- adsorbed Al monomer on Cu(111) stretched biaxially by 1.5%: PBEsol (remark: the same calculation in r2SCAN+rVV10 missed its lab check on metal adatoms) adsorption energy from the free atom (negative if bound) -3.424 eV
- Ti on Zr's site in a stack of monoclinic ZrO2(010) between TiN(001) electrodes, 2.0 Å from the electrode's outer plane at interface 1, at a site bonded to 1 N + 6 O, 9.2×10¹³ per cm²: r²SCAN (remark: one site in one model) number of Bader electrons that the electrode gains from the defect -0.26, length of the Ti atom's shortest bond, to O 1.94 Å, Bader charge of the Ti atom 2.10 e
- 4H-SiC in P63mc, Ga on C's site, 4H polytype, hexagonal (h) C site, charge -1, no free-carrier scattering, 1e20 defects/cm³: r2SCAN + T-matrix and Boltzmann transport (remark: this method missed its lab check on dopants that give free carriers) mean phonon-defect scattering rate from the mass change alone (2 THz) 0.34 ns⁻¹, mean phonon-defect scattering rate from the mass change alone (3 THz) 2.1 ns⁻¹, mean phonon-defect scattering rate from the mass change alone (4 THz) 9.7 ns⁻¹, mean phonon-defect scattering rate from the mass change alone (6 THz) 150 ns⁻¹, mean phonon-defect scattering rate from the mass change alone (8 THz) 120 ns⁻¹, mean phonon-defect scattering rate from the mass change alone (12 THz) 60 ns⁻¹
- GaN (wurtzite), Ge content 12.5% of cation sites, compensating cation vacancies 4.17% of cation sites, stress-free, one quasi-random Ga40Ge6N48 cell, single domain: LDA (remark: the same calculation in r2SCAN+rVV10 missed its lab check) piezoelectric constant d33 3.0 pm/V, piezoelectric constant d31 -1.5 pm/V, piezoelectric constant d15 -3.6 pm/V, piezoelectric constant d33,f of a clamped film (along c) 2.27 pm/V
- binding of neutral C₅H₈O₂ to [Ti(OH)₄(H₂O)₂] in water yielding [Ti(C₅H₇O₂)(OH)₃(H₂O)] and 2 H₂O, ligand, in any protonation state: acetylacetonate: ωB97M-V/SMD//B3LYP-D4 with no outer waters (remark: not checked against measurements, and ωB97M-V/SMD's mean absolute error on binding constants is 8.1 log units) log10 of the equilibrium constant at 25 °C 8.3, standard Gibbs energy of reaction at 25 °C -47.3 kJ/mol
- gas-phase reaction TeH(nPr) → TeH2 + propene: r2SCAN-D4//PBE0-D3(BJ) (remark: not checked against measurements) activation enthalpy at 298 K (one step) 187.7 kJ/mol
- near-interface W_Hf in an a-HfO₂/a-InGa₃Zn₂O₈ stack, 0.6 Å into the amorphous HfO2 from interface 2, at a site bonded to 6 O: HSE06 (remark: one site in one model; shallow levels aren't counted) stable charge with the Fermi level at the VBM of amorphous InGa3Zn2O8 2 e, stable charge with the Fermi level at the CBM of amorphous InGa3Zn2O8 1 e
- a-In-Zn-O (cation ratio In:Zn = 1:2), Zn atom (bonded to 4 O at 1.89 to 2.17 Å), defect-free, quenched sample 2: HSE06 on r2SCAN geometries (remark: such values missed their lab check; a learned potential made the glass) quadrupole coupling C_Q of ⁶⁷Zn 26.8 MHz
- free-standing Hf₀.₅Zr₀.₅O₂ slab (parent phase: polar orthorhombic Pca21, orientation: (101), cation layers: 7), polar axis c, Hf and Zr in alternate planes, bare: one-shot HSE06 on r2SCAN+rVV10 orbitals and geometries (remark: this method missed its lab check; the k-mesh can miss a band edge) ionisation energy (from the bulk band edge, polarization's positive face) 6.42 eV, ionisation energy (from the bulk band edge, polarization's negative face) 8.33 eV
- methylated amorphous SiO₂ with 2.8 Si-CH₃/nm² and 1.4 OH/nm² (model of SiOCH), reaction O-H* + AlMe2(OiPr) → O-AlMe2* + iPrOH (AlMe2(OiPr) = isopropoxodimethylaluminium), 1.45 nm² cell, gas at 10 Pa: transition-state theory on ωB97M-V//r2SCAN+rVV10 (remark: r2SCAN+rVV10 missed its lab check on sticking probabilities; an upper limit; no saddle was found; one patch of a glass that a learned potential made; the slab may have a lower form) log10 of the reaction probability per collision (250 °C) 0.0
- aqueous-phase H₂O₂ oxidation of the Si-Si bond in a SiH₂(OH)-Si(GeH₃)₃ cluster representing SiGe, 3 further explicit waters, etchant at 1 mol/L, multistep oxidation: ωB97M-V/SMD//B3LYP-D4 (remark: this method missed its lab check; the change with temperature is unreliable) Gibbs energy barrier at 80 °C (largest rise from the reactants or any minimum reached first) 108.9 kJ/mol, log10 of the Eyring rate per bond in s⁻¹ (80 °C, 1 mol/L of etchant) -3.2
- gas-phase reaction SiH3(iPr-amd) → SiH3 + iPr-amd, iPr-amd: N,N'-diisopropylacetamidinato: a collision-limit estimate on ωB97M-V//PBE0-D3(BJ) (remark: not checked against measurements) log10 of an upper bound on the high-pressure rate constant in s⁻¹ (200 °C) -23.0, log10 of an upper bound on the high-pressure rate constant in s⁻¹ (300 °C) -15.6, log10 of an upper bound on the high-pressure rate constant in s⁻¹ (400 °C) -10.4
- non-crystalline InGaZnO₄ with 6.9 surface OH groups per square nanometer, reaction C3H9OSi* + H* → C3H10OSi at a full inhibitor layer of (dimethylamino)trimethylsilane (bound by SiMe3(NMe2) + H* → SiC3H9* + C2H7N; 3.4 per nm²), 1.16 nm² cell: HSE06-D3(BJ)//r2SCAN+rVV10 (remark: r2SCAN+rVV10 missed its lab check on layers' densities and losses; one patch of a glass that a learned potential made; the slab has a lower form) reaction energy (to the adsorbed products) 1.39 eV, reaction energy (to the separated products) 2.87 eV, desorption energy of the gaseous product 1.49 eV
- Sc–Re pair (neutral atoms, isolated), lowest electronic state found, relative to the separate atoms: scalar-relativistic Hartree-Fock (remark: not checked against measurements; lacks spin-orbit coupling, which matters here) interaction energy (1.6 Å apart) 10.32 eV, interaction energy (1.8 Å apart) 5.272 eV, interaction energy (2 Å apart) 3.079 eV
- sapphire (aluminum oxide), substitutional hydrogen on the oxygen site, charge +1, no free-carrier scattering, 1e20 defects/cm³, averaged over directions: r2SCAN + T-matrix and Boltzmann transport (remark: this method missed its lab check on dopants that give free carriers) lattice thermal conductivity at 300 K (with only the defect's mass change) 39.1 W/(m K)
- ion-pair production in the gas phase (e + ReO₂Br → ReO₂⁺ + Br⁻ + e): r2SCAN-D4//ωB97X-D3(BJ) (remark: not checked against measurements; a ground state's spin is unsure) thermochemical threshold energy at 0 K 10.06 eV
- SrPd₃O₄ in #223, r2SCAN structure: r²SCAN (remark: it has a gap, or nearly one, in some functional, so may be no metal) ballistic conductance per area (across the (001) plane) 0.0662 ×10¹⁵ S/m², ballistic conductance per area (across the (110) plane) 0.0681 ×10¹⁵ S/m², ballistic conductance per area (across the (111) plane) 0.0683 ×10¹⁵ S/m²
- wurtzite Al0.67Sc0.33N with Gd on 16.7% of the cation sites, stress-free, one quasi-random Al24Sc16Gd8N48 cell, single domain: LDA (remark: not checked against measurements) elastic constant C11 251 GPa, elastic constant C12 153 GPa, elastic constant C13 134 GPa, elastic constant C33 164 GPa, elastic constant C44 90 GPa
- Si(100)-2×1 surface saturated with H–Si–Si–OH dimers, all oriented the same way within a row, Cl atom (bonded to Zr; one of 4 alike) of intact adsorbed ZrCl4, coverage 0.85 per nm²: HSE06 ΔSCF on r2SCAN+rVV10 geometries (remark: not checked against measurements) core-level Cl 2p3/2 binding-energy shift (relative to Cl bonded to Zr in gaseous ZrCl4) -3.28 eV
- amorphous MoO₃ with an OH density of 4.1 nm⁻², as a model of native Mo oxide, reaction [C4H9S]* + HfCl4 → Cl* + [C4H9S]HfCl3 at a full inhibitor layer of butanethiol (bound by BuSH + OH* → C4H9S* + H2O; 4.1 per nm²), 1.46 nm² cell: HSE06-D3(BJ)//r2SCAN+rVV10 (remark: not checked against measurements; one patch of a glass that a learned potential made; the separated products may be too high) reaction energy (from the separated reactants to the separated products) 1.18 eV
- C (carbon) in #227, in tension along [221], other stresses relaxed: r²SCAN (remark: not checked against measurements) engineering tensile strain at the peak stress 13.8 %
- reaction Al(C2H5)3* → Al(C2H5)2* + C2H5* on Al-terminated θ-CuAl2(001) precovered with 1.1 dmap per nm², 1.83 nm² cell, dmap: 1-dimethylamino-2-propoxide: harmonic transition-state theory on rev-vdW-DF2 (remark: this method missed its lab check on clean surfaces' barriers; the saddle has no imaginary mode on a rigid slab; the saddle is mainly another motion than the bond's breaking; may be too fast, as any rise to the separated fragments isn't counted) log10 of the reaction probability per collision from the gas (300 °C, if the layer doesn't block it) 0.0
- O vacancy holding two H in amorphous In-Zn oxide (In:Zn = 1:1), mean over sites: HSE06 + transition-state theory with r2SCAN prefactors (remark: a learned potential made the glass; not checked against measurements; a larger cell would probably lower r2SCAN's barrier at most sites) log10 of the lowest-barrier hop's rate per second (charge 0, from two H on metals to H2, at 100 °C) -3.4, log10 of the lowest-barrier hop's rate per second (charge 0, from two H on metals to H2, at 250 °C) 1.2, log10 of the lowest-barrier hop's rate per second (charge 0, from two H on metals to H2, at 400 °C) 3.8
- a-Ga-Zn-O (cation ratio Ga:Zn = 2:1), H atom (neighbours Ga at 1.56 Å (which has 3 O), Ga at 1.87 Å (4 O); nearest O at 2.43 and 2.45 Å) at an O vacancy holding two H (charge 0; as two H on metals; the missing O was bonded to 3 Ga; nearest metals Ga at 1.6 Å, Ga at 2.2 Å, Ga at 3.1 Å, Zn at 3.2 Å and Ga at 3.3 Å): HSE06 on r2SCAN geometries (remark: such values missed their lab check, which had only other elements; a learned potential made the glass) quadrupole coupling C_Q of ²H 0.094 MHz, field-gradient asymmetry η 0.16